GeSeS in P-4m2 ((2+2) SL) was studied in PET-OMat-S+D3(BJ) (machine-learned potential), where its heat of formation equals -0.3 eV atom⁻¹.